W<sub>6</sub>Mo<sub>3</sub>Cr<sub>3</sub>C<sub>7</sub>N<sub>5</sub> (space group P1) was studied in PBEsol+DMFT, where its largest lasting moment of a d shell in the paramagnet equals 0.189 μB, its largest instantaneous moment of a d shell equals 1.901 μB and its mass enhancement of the quasiparticles equals 1.110.
Within r2SCAN, the (001) surface plane of Pt<sub>8</sub>PdCu<sub>2</sub> intermetallic (space group C2/m) (11.8 Å film) is found to have a density of states within about 0.2 eV of the Fermi level of 1.182 states/eV per atom.
Within r2SCAN, Hg<sub>4</sub>SeTe<sub>3</sub> (space group Pmn2<sub>1</sub>) is found to have a lattice constant a of 9.127 Å, a lattice constant b of 7.927 Å and a lattice constant c of 7.519 Å.
Within r2SCAN+rVV10, Ga3Al2BAs6 (space group C2) is found to have an energy of formation of -0.37 eV per atom.
The (110) surface plane of HfZrRuRh intermetallic (space group F-43m) (6.9 Å film) was studied in r2SCAN (remark: doubtful), where its density of states within about 0.2 eV of the Fermi level equals 0.555 states/eV per atom.
Within PBEsol, neutral tin on the platinum site (next to 1 Nb, 3 Sc and 4 Sn) in ScNbPt<sub>2</sub>Sn<sub>2</sub> intermetallic (space group Pmn2<sub>1</sub>) (24-atom cell, from the pure elements) is found to have a defect formation energy of 5.16 eV.
Within PBEsol, a substitutional vanadium impurity at the tantalum site in hafnium zirconium tantalum germanide (HfZrTa<sub>2</sub>Ge<sub>2</sub>) (space group I4mm) (1 in 10) is found to have a density of states within about 0.4 eV of the Fermi level of 0.493 states/eV per atom.
A neutral S vacancy in SnGe2STe2 (space group P3m1) (24-atom cell, from the pure elements) was studied in PBEsol, where its defect formation energy equals 2.09 eV.
Within r2SCAN+D3(BJ), calcium zinc oxide (CaZnO<sub>2</sub>) (space group P3<sub>1</sub>21) is found to have a volume of 13.6 Å³ per atom.
A substitutional sodium impurity at the indium site in monoclinic InNbO<sub>4</sub> (1 in 4) was studied in r2SCAN+rVV10, where its net spin moment of the cell equals 2 μB and its largest spin moment on one atom equals 0.420 μB.
A substitutional rhodium impurity at the strontium site in tausonite (SrTiO<sub>3</sub>) (1 in 8) was studied in PBEsol (remark: doubtful: the cell's symmetry or starting geometry may have kept it from a lower structure), where its substitution energy equals 9.82 eV.
hafnium ruthenium carbide (Hf<sub>2</sub>Ru<sub>6</sub>C) (space group Fm-3m) was studied in MS-B86bl, where its density of states within about 0.4 eV of the Fermi level equals 0.942 states/eV per atom.
The (10-10) surface plane of tungsten boride (WB<sub>4</sub>) (space group P6<sub>3</sub>/mmc) (10.2 Å film) was studied in HSE06, where its calculated band gap equals 0.00 eV.
A neutral fluorine self-interstitial in strontium yttrium fluoride (SrY<sub>2</sub>F<sub>8</sub>) (space group P4/mmm) (33-atom cell, from the pure elements) was studied in PBEsol, where its defect formation energy equals 0.72 eV.
The (010) surface plane of InBNP (space group Cm) (4.5 Å film) was studied in PET-MAD-S 1.6 (machine-learned potential) (remark: doubtful: the cells may differ in a second way, such as a distortion that only some of them made, so their differences needn't come from the stated change), where its surface energy equals 0.31 J/m².
YHfTiRh<sub>3</sub> intermetallic (space group I4/mmm) was studied in SCAN+rVV10 (remark: doubtful: it includes the strain energy of another functional's geometry), where its energy of formation equals -0.96 eV per atom.
Within PBEsol+DMFT, the (001) surface plane of Fe<sub>3</sub>Co<sub>2</sub> intermetallic (space group I4/mmm) (14.1 Å film) is found to have a largest lasting moment of a d shell in the paramagnet of 2.747 μB and a largest instantaneous moment of a d shell of 2.893 μB.
φ-AgIn<sub>2</sub> was studied in SG4 (remark: doubtful: the k-mesh, or the interpolation on it, may be too coarse), where its density of states within about 0.4 eV of the Fermi level equals 0.355 states/eV per atom.
A substitutional mercury impurity at the indium site (site 3 of 4) in indium tin oxide (In<sub>4</sub>Sn<sub>3</sub>O<sub>12</sub>) (space group P1) (1 in 8) was studied in rev-vdW-DF2 (remark: doubtful: it includes the strain energy of another functional's geometry), where its substitution energy equals 4.50 eV.
Within MACE-MPA-0 (machine-learned potential), ZrCu<sub>2</sub>Sn intermetallic (space group P6<sub>3</sub>/mmc) is found to have an energy of formation of -0.26 eV per atom.
A substitutional silicon impurity at the phosphorus site (site 1 of 2) in Al<sub>4</sub>P<sub>2</sub>AsSb (space group I-4) (1 in 8) was studied in r2SCAN (remark: doubtful), where its net spin moment of the cell equals 0.332 μB and its largest spin moment on one atom equals 0.060 μB.
Within PBEsol, the (100) surface plane of MnCo<sub>5</sub>Ga<sub>2</sub> intermetallic (space group I4/mmm) (10.0 Å film) is found to have a density of states within about 0.2 eV of the Fermi level of 0.849 states/eV per atom, a spin polarisation near the Fermi level of -30.69 % and a largest spin moment on one atom of 3.360 μB.
Within r2SCAN, the (110) surface plane of zirconium zinc oxide (Zr<sub>3</sub>ZnO) (space group Cmcm) (9.7 Å film) is found to have a surface energy of 1.93 J/m².
Within PET-MAD-S 1.6 (machine-learned potential), neutral niobium on the indium site in Nb<sub>3</sub>In intermetallic (space group P4/mmm) (32-atom cell, Nb-rich) is found to have a defect formation energy of 0.31 eV.
Within MACE-MPA-0 (machine-learned potential), a substitutional niobium impurity at the magnesium site in antifluorite Mg<sub>2</sub>C (1 in 32) is found to have a substitution energy of -1.07 eV.
Within HISS, the (11-20) surface plane of calcium platinum phosphide (CaPtP) (space group P-6m2) (16.1 Å film) is found to have a density of states within about 0.2 eV of the Fermi level of 0.326 states/eV per atom.
A neutral W-on-Te antisite (site 4 of 4) in Nb2WSe2Te4 (space group P3m1) (36-atom cell) was studied in TM, where its density of states within about 0.4 eV of the Fermi level equals 0.501 states/eV per atom.
Sc<sub>3</sub>Ag<sub>3</sub>TeSe<sub>5</sub> (space group P31m) was studied in SCAN+rVV10, where its energy of mixing from ScAgTe2 and ScAgSe2 in the P-3m1 structure equals 4.371 meV/atom.
Within PBEsol, yttrium molybdenum copper oxide (YMo<sub>4</sub>Cu<sub>3</sub>O<sub>12</sub>) (space group Im-3) is found to have a volume of 10.5 Å³ per atom.
The (11-20) surface plane of Co<sub>2</sub>PdNi intermetallic (space group P-6m2) (3.8 Å film) was studied in r2SCAN, where its density of states within about 0.2 eV of the Fermi level equals 0.894 states/eV per atom, its spin polarisation near the Fermi level equals -65.48 % and its largest spin moment on one atom equals 2.220 μB.
Ba<sub>4</sub>Ca<sub>5</sub> intermetallic (space group I4/mmm) was studied in r2SCAN, where its density of states within about 0.4 eV of the Fermi level equals 1.452 states/eV per atom.
The (100) surface plane of rutile CrO<sub>2</sub> (8.8 Å film) was studied in PET-OMat-S (machine-learned potential), where its surface energy equals 1.21 J/m².